{"formula": "Ti5GeSi2", "sg": "No. 69", "case": "neutral missing Ti atom (11-fold site), calculated in a cell of 32 atoms", "xc": "r2SCAN+SOC", "DOS within ~0.4 eV of EF [states/eV per atom]": 0.968}
{"formula": "BiAuOS", "sg": "No. 67", "case": "N-for-O substitution, x_N = 12.5%", "xc": "v2-sregTM", "DOS within ~0.4 eV of EF [states/eV per atom]": 0.137}
{"formula": "PaP2", "sg": "No. 129", "case": "Sr-for-Pa substitution, sublattice concentration 1/8", "xc": "EV93", "remark": "doubtful", "DOS within ~0.4 eV of EF [states/eV per atom]": 0.676}
{"formula": "CuLa4O7", "sg": "No. 12", "case": "Hf-for-La substitution (8-fold site), x_Hf = 8.33%", "xc": "r2SCAN+SOC", "DOS within ~0.4 eV of EF [states/eV per atom]": 0.095}
{"formula": "GaCsP", "sg": "No. 71", "case": "Ge-for-P substitution, sublattice concentration 1/10", "xc": "BEEF-vdW", "DOS within ~0.4 eV of EF [states/eV per atom]": 0.255}
{"formula": "HfZr4MoN6", "sg": "P3m1", "case": "C substituting for N (site 4 of 6), 1 in 24", "xc": "HSE06", "DOS within ~0.4 eV of EF [states/eV per atom]": 0.314}
{"formula": "GaZr4GeC2", "sg": "No. 187", "xc": "PBEsol", "DOS within ~0.4 eV of EF [states/eV per atom]": 0.334}
{"formula": "OsRu8As6", "sg": "R-3", "xc": "LDA", "DOS within ~0.4 eV of EF [states/eV per atom]": 0.724}
{"formula": "WMo7", "sg": "R-3m", "case": "Nb substituting for Mo (site 1 of 3), 1 in 28", "xc": "HISS", "DOS within ~0.4 eV of EF [states/eV per atom]": 0.378}
{"formula": "Ni2RhIr", "sg": "No. 119", "xc": "BEEF-vdW", "DOS within ~0.4 eV of EF [states/eV per atom]": 1.383}
{"formula": "AlCu2Co2", "sg": "No. 166", "case": "Si-for-Al substitution, sublattice concentration 1/7", "xc": "r2SCAN", "remark": "doubtful: a missing or small moment may come from starting with too little spin, or none", "DOS within ~0.4 eV of EF [states/eV per atom]": 0.791}
{"formula": "L12-ordered CuAu3", "case": "Pb-for-Au substitution, sublattice concentration 1/24", "xc": "LDA", "DOS within ~0.4 eV of EF [states/eV per atom]": 0.319}
{"formula": "Cu7Au5", "sg": "No. 12", "case": "neutral missing Cu atom (site 3 of 4), calculated in a cell of 36 atoms", "xc": "HSE06", "DOS within ~0.4 eV of EF [states/eV per atom]": 0.226}
{"formula": "VTaHfC2", "sg": "No. 160", "case": "neutral missing Hf atom, calculated in a cell of 35 atoms", "xc": "PBEsol", "DOS within ~0.4 eV of EF [states/eV per atom]": 0.481}
{"formula": "Hf3AlN", "sg": "Cmcm", "xc": "PBEsol", "DOS within ~0.4 eV of EF [states/eV per atom]": 0.508}
{"formula": "Lu4B3C4", "sg": "P2/m", "case": "neutral Lu vacancy (5-fold site), 44-atom cell", "xc": "r2SCAN", "DOS within ~0.4 eV of EF [states/eV per atom]": 0.216}